GGA-PBEsol predicts that the (110) face of NiCuAl in I4mm (6.2 Å film) has a density of states N(E) averaged over approximately E_F ± 0.2 eV of 0.429 states/eV per atom.

HISS gives the (100) surface of Ga2Al3Sb5 in I-4m2 (6.5 Å film) an electron affinity (EA) of 4.65 eV.

optB88-vdW gives ScZr2In3 in Cmmm a density of states N(E) averaged over approximately E_F ± 0.2 eV of 0.795 states/eV per atom.

HSE12s predicts that the (111) face of Pd6Ag2B in Fm-3m (4.6 Å film) (remark: doubtful: it includes the strain energy of another functional's geometry) has a surface energy per unit area of 1.10 J m-2.